formula	space group	method	result
TbDy₂YN₄ (terbium dysprosium yttrium nitride)	P2/m, No. 10	DFT-r2SCAN	conduction-band effective mass 0.19 m0
C₅H₄N₂O₅Sr	P2₁/c, No. 14	DFT-HSE06	calculated energy gap 4.75 eV
K₃TlNp₂O₉ (potassium thallium neptunium oxide)	P3̄m1, No. 164	DFT-r2SCAN	calculated energy gap 1.68 eV
SrCu₄Si₂ (strontium copper silicide)	Cmmm, No. 65	DFT-r2SCAN	Fermi-level DOS projected onto Sr 4d orbitals (per eV per Sr atom) 0.45; Fermi-level DOS projected onto Cu 3d orbitals (per eV per Cu atom) 0.11; Fermi-level DOS projected onto Si 3p orbitals (per eV per Si atom) 0.43